crystal, case, method, remark, ΔE_des of the etch product [eV]
HfF4(100), "reaction Hf(CO)2* + 4 F* → Hf vacancy + HfF4(CO)2(g) at a top Hf atom (originally bonded to 6 F), cell area 1.52 nm²", HSE06-D3(BJ)//r2SCAN+rVV10, not checked against measurements, 3.37
ScF3(100) at its fivefold site, "reaction Sc(TMEDA)* + 3 F* → Sc vacancy + ScF3(TMEDA)(g) (TMEDA = tetramethylethylenediamine) at a top Sc atom (originally bonded to 5 F), 1.62 nm² cell", RPBE//r2SCAN+rVV10, not checked against measurements; the vacancy's form may be peculiar to r2SCAN+rVV10, 3.14